K4OsO6 in R-3c, Os 4f photoelectron line, reference: osmium, in space group 194 by r2SCAN => core-level binding energy referenced to the VBM 54.07 eV, core-level shift (CLS) 3.37 eV, initial-state core-level shift 1.87 eV, screening contribution to ΔE_B 1.50 eV
α-BaCaAlF7 by r2SCAN => Ba-projected mean phonon frequency 98 cm-1, Ca-projected mean phonon frequency 233 cm-1, Al-projected mean phonon frequency 466 cm-1, F-projected mean phonon frequency 300 cm-1
BaSF in C2/m by r2SCAN => mean linear thermal expansivity at 100 K 12.4 10⁻⁶/K, mean linear thermal expansivity at 200 K 16.7 10⁻⁶/K, mean linear thermal expansivity at room temperature 17.8 10⁻⁶/K, mean linear thermal expansivity at 400 K 18.3 10⁻⁶/K, mean linear thermal expansivity at 500 K 18.5 10⁻⁶/K, mean linear thermal expansivity at 700 K 18.7 10⁻⁶/K
Bi14Mo5O36 in C2 by r2SCAN (remark: without LO-TO splitting) => highest-frequency Γ mode without LO–TO splitting 899 cm-1